Simulation summary

crystal & symmetry & case & method & remark & E$_{f}$ [eV/atom] \\
\hline
WSnS4 & Pmmn & sheet, 1 layer & vdW-DF3-opt1 & doubtful: it includes the strain energy of another functional's geometry & -0.4 \\